Calculated properties

According to DFT-HSE06, V_Ga near the HfO2/GaAs(110) interface (7.1 Å into GaAs from interface 2, lower (110) face of GaAs against HfO2, site bonded to 4 As) (remark: one site in one model; a metastable level; this method missed its lab check) has a (-1/-2) charge transition level above the VBM of GaAs of 0.35 eV, an Ec − E(-1/-2), GaAs of 0.90 eV, a defect level (-1/-2) above EV of a-HfO2 of 3.54 eV and a trap level (-1/-2) below EC of a-HfO2 of 2.02 eV.